Computed values

compound; space group; functional; ΔE_f [eV per atom]
orthorhombic La2ThIr3Cd3; Amm2, no. 38; PBEsol; -0.52